First-principles data

Crystal	Symmetry	Case	Method	Remark	Result
amorphous In-Ga-Zn oxide (In:Ga:Zn = 5:1:3)	-	O atom (of a hydroxyl; neighbours In at 2.14 Å (which has 5 O), In at 2.20 Å (6 O), In at 2.60 Å (5 O); H at 1.000 Å; 1.0 Å from the defect) at an O vacancy holding two H (charge +2; as one H on metal and a hydroxyl; the missing O was bonded to 3 In and 1 Zn; nearest metals In at 2.1 Å, In at 2.1 Å, In at 2.6 Å, Zn at 2.7 Å and In at 3.6 Å)	r2SCAN	such values missed their lab check; a learned potential made the glass; includes a lasting rearrangement of the glass	¹⁷O quadrupolar coupling constant C_Q -4.60 MHz; EFG asymmetry parameter η 0.53
gaseous SiF2(OEt)⁻	-	singlet, anion of: ethoxodifluorosilicon	ωB97X-D3(BJ)	-	zero-point energy E$_{ZP}$ 2.051 eV
surface reaction C5H5* → cyclo[CCHCHCHCH]* + H* on TaSi$_{2}$(10$\bar{1}$2) (Si termination)	-	-	optB88-vdW//rev-vdW-DF2	the same calculation in rev-vdW-DF2 missed its lab check	activation energy from the adsorbed reactant 0.98 eV
BH* + * → B* + H* on Ru(10$\bar{1}$5), with * a surface site	-	-	RPBE//rev-vdW-DF2	not checked against measurements	reaction energy E$_{rxn}$, non-interacting separate adsorbates -0.26 eV
H at the Σ7 (321)[-111] symmetric tilt grain boundary in fcc Rh	-	interstitial, 1.23 solute atoms per nm²	r2SCAN	-	minimum H-Rh distance 1.79 Å; QTAIM (Bader) atomic charge of the H solute -0.10 e; extra boundary-normal displacement of the grains compared with the clean boundary (positive = expansion) 0.02 Å
LaF$_{3}$ (0001) surface	-	ligand transfer F* + SiCl4 → Cl* + SiFCl3, which hands Cl to a top La atom (originally bonded to 9 F; already with 2 Cl in place of as many F), periodic surface cell, 1.33 nm² in area	transition-state theory on HSE06-D3(BJ)//r²SCAN+rVV10	r2SCAN+rVV10 missed its lab check on barriers; a higher saddle may lie on the way; other bonds change too	log10 of the reaction rate per free site (s⁻¹) from the gas at 1 Torr and 150 °C 1.9; log10 of the reaction rate per free site (s⁻¹) from the gas at 1 Torr and 250 °C 1.8; log10 of the reaction rate per free site (s⁻¹) from the gas at 1 Torr and 350 °C 1.7; log10(k/s⁻¹) from the adsorbed state at 150 °C 4.8; log10(k/s⁻¹) from the adsorbed state at 250 °C 6.1; log10(k/s⁻¹) from the adsorbed state at 350 °C 7.1
bare α-Al2O3(1-102)	-	-	HSE06//r²SCAN+rVV10	a thin slab's edges, which may be those of its other face	absolute VBM position (vacuum level = 0) -7.35 eV; E$_{CBM}$ − E$_{vac}$ -1.57 eV
ClF$_{3}$ adsorbed on a freestanding MoS$_{2}$ monolayer with one S vacancy per 16 top-layer S sites	-	coverage 0.72 per nm², reacted: split into F2Cl (unbound) and F (on Mo), 1 Cl-F bond opened	RPBE-D3//r²SCAN+rVV10	not checked against measurements; other products may be lower	E$_{ads}$ for reactive adsorption from the gas phase (negative if exothermic) -3.59 eV
penetration of atomic fluorine into the silicon-terminated (111) surface of CoSi$_{2}$	-	4.0 fluorine adatoms per square nanometer (2 per cell), all left on the surface but the most weakly bound, which moves from its best surface site to its best buried site no deeper than 2.58 Å	BEEF-vdW on rescaled rev-vdW-DF2 geometries	not checked against measurements; the thin clean slab is slightly more stable with its upper planes slid	energy barrier for the entire pathway, neglecting zero-point vibrational energy 4.52 eV
amorphous SiO2 on β-Ga2O3(-201)	-	O atom (bonded to 3 Ga at 1.81 to 1.94 Å; 1.7 Å into the β-Ga2O3 from the interface) in a stack	HSE06 ΔSCF	atoms' shifts narrowly missed their lab check; one small model of the interface	ΔBE of O 1s (reference: mean line inside β-Ga$_{2}$O$_{3}$) -0.30 eV
formation of [MoO$_{2}$(C$_{6}$H$_{5}$O)(OH)(H$_{2}$O)$_{2}$] from [MoO$_{2}$(OH)$_{2}$(H$_{2}$O)] and C$_{6}$H$_{6}$O in aqueous solution	-	ligand, in any protonation state: phenolate	ωB97M-V/C-PCM//B3LYP-D4 with no outer waters	not checked against measurements, and ωB97M-V/SMD's mean absolute error on binding constants is 8.1 log units	log K value for the reaction at 25 °C -2.7
o-hafnium oxide	Pca2$_{1}$, No. 29	silicon-hydrogen pair (Si$_{Hf}$–H$_{i}$), charge -1, C1 symmetry, local vibrational mode: the 2nd highest of 6, a bend or wag of H across its bond to Si	RPBE at r²SCAN's lattice	-	harmonic vibrational frequency 946 cm^-1
interstitial H near the interface of Al2O3 on Al0.25Ga0.75N(0001)	-	1.4 Å into the amorphous Al2O3 from interface 1, the Ga face, (0001), of Al0.25Ga0.75N against Al2O3, bonded to 1 H at charge +1, bonded to 1 Al + 1 Ga at charge -1	HISS	one site in one model; a metastable level in HSE06; the defect moves or rebonds away from this site; the same calculation in HSE06 missed its lab check	defect transition level (+1/0) above E$_{V}$ of Al$_{0.25}$Ga$_{0.75}$N 3.71 eV
gas-phase dissociative ionization e⁻ + GeHMeCl → GeMeCl + H⁺ + 2 e⁻	-	-	ωB97M-V//ωB97X-D3(BJ)	not checked against measurements	thermochemical onset at 0 K 15.23 eV
SF + Cl⁺ + 2e⁻ channel in the electron ionization of gas-phase SFCl	-	-	PBE0-D3(BJ)//ωB97X-D3(BJ)	not checked against measurements	thermochemical onset at 0 K 15.81 eV
O-vacancy defect near the interface of an amorphous HfO$_{2}$ film on amorphous Al$_{2}$O$_{3}$	-	0.1 Å into the amorphous Al2O3 from interface 1, total charge 0, reaction: the O vacancy + H2 → 2 H on its cations	RPBE + transition-state theory with a kT/h prefactor	one path at one site in one model; more than one step, with one saddle converged; a lower spin state wasn't relaxed; not checked against measurements	log10(k$_{f}$/s⁻¹) with zero-point energy correction at 125 °C 1.7; log10(k$_{f}$/s⁻¹) with zero-point energy correction at 400 °C 6.5; log10 k$_{r}$ (s⁻¹, ZPE-corrected, T = 125 °C) -8.9; log10 k$_{r}$ (s⁻¹, ZPE-corrected, T = 400 °C) 0.3
Hf$_{0.5}$Zr$_{0.5}$O$_{2}$:La (Pca2₁, 12.5% cation-site substitution, 3.12% of O sites vacant for charge balance)	-	film orientation (111), biaxial strain 0%, alloy model: one Hf$_{14}$Zr$_{14}$La$_{4}$O$_{62}$ SQS, domain state: single, tensor axes: 1 = long axis, 3 = P direction from the fluorite reference	r²SCAN+rVV10	-	C33 (clamped-ion) 413 GPa
W (110), bare	-	reaction SiH3(NiPr2) → SiH2(NiPr2)* + H* (SiH3(NiPr2) = (diisopropylamino)silane) at a full inhibitor layer of (dimethylamino)trimethylsilane (bound by SiMe3(NMe2) → SiC5H14N* + ½ H2; 2.0 per nm²), 1.48 nm² of surface per supercell	r²SCAN+rVV10	an unconfirmed saddle; the inhibitors move aside, over an unknown barrier	q$_{B}$(reacting Si, TS) from Bader charge analysis 1.44 e; q$_{B}$(reacting H, TS) from Bader charge analysis -0.46 e
α-cristobalite SiO2(101) with 4.9 single silanols per nm²	-	surface O atom (bonded to Si, and to Hf of the adsorbate; 0.4 Å below the adsorbate-free surface's top heavy atom) beside the adsorbed product of the step O-HfCl3* + iPrOH → O-HfCl2(OiPr)* + HCl (earlier: HfCl4 binds at O-H and loses Cl as HCl), coverage 0.61 per nm²	r²SCAN on r²SCAN+rVV10 geometries	the product may have lower forms	O Bader charge (ground state) -1.44 e; final-state Bader charge of O, including the core-hole charge -0.82 e
one W atom on defect-free freestanding single-layer 1H-WSe$_{2}$	-	-	r²SCAN+rVV10	not checked against measurements; a trap on the path costs more to leave; assumes that the spin changes freely	penetration barrier through the sheet from the landing site 0.46 eV
the gas-phase dissociative electron attachment e⁻ + CH2tBu → tBu⁻ + CH2	-	parent molecule: neopentyl radical	PBE0-D3(BJ)//ωB97X-D3(BJ)	not checked against measurements	thermochemical onset at 0 K 4.15 eV
oxygen vacancy in amorphous In–Ga–Zn–O (In:Ga:Zn = 2:1:3)	-	mean across samples	HSE06	a learned potential made the glass; not checked against measurements	minimax barrier for long-range diffusion starting at the lowest-energy site, charge state +2 1.42 eV
hafnon (hafnium silicate)	-	nitrogen-nitrogen pair (N$_{O}$–N$_{O}$), charge 0, atom: N with 1 N at 1.53 Å, 1 Si at 1.73 Å and 2 Hf at 2.23 to 2.24 Å, part of the defect	PBEsol ΔSCF on r²SCAN geometries	such values missed their lab check	N 1s XPS chemical shift vs. N on the O site (q = -1) 2.81 eV
amorphous In-Ga oxide (In:Ga = 1:5)	-	Ga atom (bonded to 5 O; 2.91 Å from the defect) at interstitial H (charge +1; as a hydroxyl; nearest metals Ga at 2.4 Å, Ga at 2.6 Å, In at 2.7 Å, Ga at 2.9 Å and Ga at 3.6 Å)	r2SCAN	such values missed their lab check; a learned potential made the glass	⁷¹Ga quadrupolar coupling constant C_Q -19.9 MHz; EFG asymmetry parameter η 0.51